DFT results

A C atom (in C5H8O2; bonded to O and 2 C, and to C of the surface) of reacted acetylacetone (enol) (turned into C6H11O2 (with CH3 from the slab, on Si)) on α-cristobalite SiO2(101) with 2.4 OSiMe3 and 2.4 OH per nm² (coverage 0.61 per nm²) was studied in r2SCAN ΔSCF on r2SCAN+rVV10 geometries (remark: its lab check passed, but had no case like this; one of several forms of this termination; other products may be lower), where its C 1s binding energy (referenced to the vacuum level of the adsorbate-free surface, calibrated to one measured line) equals 291.49 eV.

Within LAK on r2SCAN geometries, a Zn atom (bonded to 5 O; to 4 O without the defect; 2.57 Å from the defect) at interstitial H (charge -1; as a hydroxyl; nearest metals Ga at 2.5 Å, Ga at 2.6 Å, Zn at 2.6 Å, In at 2.7 Å and Ga at 2.8 Å) in a-InGaZnO4 (cooling rate 270 K/ps) (remark: such values missed their lab check; a learned potential made the glass; it may ionize in a larger cell; metals trap two of the electrons, and in HSE06 such forms are almost never as stable as charge +1; includes a lasting rearrangement of the glass) is found to have a ⁶⁷Zn quadrupolar coupling constant C_Q of -29.6 MHz.

A Se atom occupying an O lattice site in monoclinic HfO2 in P21/c (O site in a shell of 3 Hf, mean radius 2.08 Å, charge states +2 and +1 with net moments of 0 μB and 1 μB respectively) was studied in r2SCAN (remark: it has rearranged away from the named sites; one charge is never the lowest (negative U); this method missed its lab check), where its (2+/+) level relative to the valence band maximum equals 1.67 eV and its (2+/+) level's depth below the conduction band minimum equals 2.92 eV.

Within RPBE, interstitial C at the coincidence interface of Si-terminated NiSi2(111) with Ta-terminated WC-type TaN(0001) (one solute atom per 0.88 nm², matched at 7:12 surface cells, rotated by 10.9°, TaN strained by -1% and -1%) (remark: the same calculation in r2SCAN missed its lab check; an idealized interface, with no sites tried inside the TaN; the conductor would break within itself first) is found to have a Rice-Wang ΔW_sep per solute, solute retained on the cleaved TaN surface (< 0 embrittling) of -1.00 eV.